First-principles data

At the r2SCAN with spin–orbit coupling level, Cu4TiSe4 (I-42m) (remark: The undoped crystal's own electrons and holes change the coefficient by 10 μV/K or more up to 10¹⁸ per cm³ at 900 K, and the second set's often at heavier doping and lower temperature too. Those values hang on the gap, and on giving electrons and holes the same relaxation time. r2SCAN usually makes a gap too narrow. HSE06 gives these bands a gap of 2.05 eV) shows a undoped Seebeck coefficient with scattering by density of states (900 K) of -219 μV/K.

According to PBEsol with spin–orbit coupling, η-AuSn4 (Ccce, orthorhombic) has a plasma energy of 5.2 eV, a root mean square Fermi speed of 0.76 ×10⁶ m/s, a states of both spins at Fermi level of 0.44 per eV per atom, an electron phonon coupling lambda of 0.71, a transport electron phonon coupling of 0.70 and a phonon energy below which half of the transport coupling lies of 6.7 meV.

According to HSE06 with spin–orbit coupling, n-type carriers in rhombohedral Sr4PtO6 (R-3c, rhombohedral) has a Seebeck coefficient at 300 K (doping 1e+18 per cm³) of -762 μV/K, a Seebeck coefficient at 300 K (doping 1e+19 per cm³) of -563 μV/K, a Seebeck coefficient at 300 K (doping 1e+20 per cm³) of -365 μV/K and a Seebeck coefficient at 300 K (doping 1e+21 per cm³) of -166 μV/K.

At the r2SCAN with spin–orbit coupling level, p-type carriers in monoclinic InGa2As3 (Cc, monoclinic) (remark: The undoped crystal's own electrons and holes change the coefficient by 10 μV/K or more up to 10¹⁸ per cm³ at 900 K, and the second set's often at heavier doping and lower temperature too. Those values hang on the gap, and on giving electrons and holes the same relaxation time. r2SCAN usually makes a gap too narrow. HSE06 gives these bands a gap of 0.91 eV) shows a Seebeck coefficient at 300 K (doping 1e+18 per cm³) of 437 μV/K, a Seebeck coefficient at 300 K (doping 1e+19 per cm³) of 247 μV/K, a Seebeck coefficient at 300 K (doping 1e+20 per cm³) of 100 μV/K and a Seebeck coefficient at 300 K (doping 1e+21 per cm³) of 39 μV/K.

At the r2SCAN+rVV10 level, monoclinic MnSbSe4 (P2/m, monoclinic) shows a vibrational free energy (50 K) of 26 meV/atom, a vibrational free energy (100 K) of 21 meV/atom, a vibrational free energy (200 K) of -1 meV/atom, a vibrational free energy (298 K) of -35 meV/atom, a vibrational free energy (600 K) of -181 meV/atom and a vibrational free energy (1000 K) of -435 meV/atom.

According to r2SCAN+rVV10, monoclinic BiAs3S6 (P21/m, monoclinic) has a volume of 23 Å³ per atom.

According to HSE06 with spin–orbit coupling, n-type carriers in trigonal Ca3Al3SbSi2O14 (P321, trigonal) has a Seebeck coefficient at 900 K (doping 1e+18 per cm³) of -547 μV/K, a Seebeck coefficient at 900 K (doping 1e+19 per cm³) of -350 μV/K and a Seebeck coefficient at 900 K (doping 1e+20 per cm³) of -166 μV/K.

According to HSE06 with spin–orbit coupling, electrons in Zn3(AsO4)2·8H2O (C2/m) has a highest power factor over relaxation time (300 K) of 2.8 ×10¹⁰ W/(m K² s), a highest power factor over relaxation time (600 K) of 7.6 ×10¹⁰ W/(m K² s) and a highest power factor over relaxation time (900 K) of 14 ×10¹⁰ W/(m K² s).

At the r2SCAN meta-GGA level, triclinic BaSi7P10 (P1, triclinic) (at 600 K) shows a cubic forces at classical thermal displacements percent of harmonic of 21, a four phonon percent of heat carrying phonons scattering of 14 and a tunnelling percent of conductivity of 12.

According to r2SCAN meta-GGA, tetragonal La2Zr2O5Se2 (I4/mmm, tetragonal) has a mean phonon frequency (La) of 128 cm-1, a mean phonon frequency (Zr) of 230 cm-1, a mean phonon frequency (O) of 380 cm-1 and a mean phonon frequency (Se) of 145 cm-1.

At the r2SCAN meta-GGA level, tetragonal YPt2Ge2 (P4/nmm, tetragonal) (remark: In frozen waves, with the same functional and other k-points, the mode nearest to the one at 153 cm⁻¹ lies at 163, so that frequency is doubtful) shows a highest mode slope of 4.0 cm-1/GPa, a highest mode Gruneisen parameter of 2.24, a least Gruneisen parameter of modes from 50 cm-1 of 1.4 and a bulk modulus of 144 GPa.

At the r2SCAN meta-GGA level, orthorhombic Sc3AsSe2 (Immm, orthorhombic) shows a mean phonon frequency (Sc) of 179 cm-1, a mean phonon frequency (As) of 180 cm-1 and a mean phonon frequency (Se) of 153 cm-1.